Calculated properties

1. polar o-phase (Pca21) Hf₀.₅Zr₀.₅O₂ (001) layer between two grounded Si-terminated CoSi₂ (001) contacts, 8 cation planes thick, ordered alloy, fluorite-type CoSi2 strained to fit the film, abrupt single-domain model, polarization counted from cubic fluorite, with 1 O added for each outermost cation at its top interface, polarized toward the top interface, at the interface that the polarization points away from: r2SCAN+rVV10 (remark: not checked against measurements; the electrode is strained by up to 5.1%; an electrode reconstructed) distance along the interface normal from the film's last cations to the 1st electrode layer 2.84 angstrom, corrugation of the electrode plane nearest the film 0.09 angstrom, σ_Bader (electrode half next to the interface) 4.25 e/nm², average net Bader charge of the outermost O in the film -1.50 e, maximum protrusion of film oxygen beyond the film's outermost cations 1.21 angstrom
2. tetragonal P4mm BaTiO₃(001) ferroelectric capacitor with Pt(001) electrodes under short-circuit boundary conditions, 17 cation planes thick, ending in TiO2, fcc Pt strained to fit the film, abrupt single-domain model, with Nb in place of all the outermost cations at its top interface, polarized toward the top interface, reached by spontaneous reversal from the opposite polarity, at the interface that the polarization points away from: r2SCAN+rVV10 (remark: not checked against measurements) distance along the interface normal from the film's last cations to the 1st electrode layer 2.17 angstrom, corrugation of the electrode plane nearest the film 0.02 angstrom, σ_Bader (electrode half next to the interface) 0.47 e/nm², average net Bader charge of the outermost O in the film -1.14 e, maximum protrusion of film oxygen beyond the film's outermost cations 0.06 angstrom